Calculated properties

| Crystal | System | Method | Remark | Result |
|---|---|---|---|---|
| low-density non-crystalline InGaZnO4 (mass density 5.24 g/cm³) | O atom (bonded to 2 In and 1 Ga; to 2 In, 1 Ga and 1 Zn without the defect; 3.08 Å from the defect) at interstitial H (charge +1; as a hydroxyl; nearest metals In at 2.4 Å, In at 2.6 Å, Ga at 2.9 Å, Ga at 3.0 Å and Zn at 3.2 Å) | LAK on r²SCAN geometries | such values missed their lab check; a learned potential made the glass | ¹⁷O quadrupolar coupling constant C_Q 2.41 MHz |
| AlCl2(a) → AlCl(a) + Cl(a) on the Al-terminated (100) face of RuAl | - | optB88-vdW//rev-vdW-DF2 | this method puts whole depositions too far uphill | energy change of the surface reaction, each species adsorbed on its own 0.07 eV |